Simulation summary

compound	symmetry	method	net magnetic moment μ [μ_B/atom]
Fe₃IrPd₁₂	P4/mmm	r2SCAN	1.0
BaEuPBr	R3m	r2SCAN+rVV10	1.8
Pt₄Ag	I4/mmm	r2SCAN	0.2
La9Mg2In	P4/mmm	r2SCAN	0.0
CsNa2WBr8	P-1	r2SCAN+U+rVV10	0.1
TiCuGa	Imma	r2SCAN	0.4
Ba₂AlSi	Amm2	r2SCAN	0.2
TlMoF₄	C2/c	r2SCAN+U	0.0
Mn2O(PO4)	Pnma	r2SCAN+U	0.0
Cu₁₄Sc₁₄O₃₇	P1	r2SCAN	0.0
Ag₂TcF₈	C2/m	r2SCAN+rVV10	0.1
V₃Cr₃Mn₂	Pmmm	r2SCAN	0.1
Fe₂Sn	Pnma	r2SCAN	1.8
Ta₄CrFe₃	P4/mmm	r2SCAN	0.3
titanite-type MnSi₂O₅	-	r2SCAN+U	0.0
Hf₃V₂Al₆	Pmmn	r2SCAN	0.0